Simulation summary

Crystal  System  Theory  Remark  E<sub>seg</sub>(Be) vs. slab center, negative means segregation is favored [eV per Be]
freestanding (001)-oriented Hf<sub>0.5</sub>Zr<sub>0.5</sub>O<sub>2</sub> thin film 6 cation layers thick, cut from the ferroelectric orthorhombic Pca2_1 phase  c polar axis, Hf and Zr ordered in alternate planes, 1×2 lateral cell, 2 pairs of OH⁻ (positive face) and H⁺ (negative face), 1 Be at Hf sites plus 1 O vacancy per 53 Å² cell, dopants in the surface cation layer of the negative face  r2SCAN on r2SCAN+rVV10 geometries  the same calculation in r2SCAN+rVV10 missed its lab check; includes a lasting rearrangement of the host; the doped film is only metastable with the dopants in the middle; includes a rearrangement of a face with the dopants in the middle  -1.833
unsupported (001) nanosheet comprising 6 cationic layers of m-ZrO<sub>2</sub> (P21/c)  2×1 cell, bare, 1 Be and 1 V_O per 54 Å² cell with Be substituted for Zr, dopants in the outermost cation layer  r2SCAN on r2SCAN+rVV10 geometries  the same calculation in r2SCAN+rVV10 missed its lab check; the doped film is only metastable with the dopants in the middle  -1.786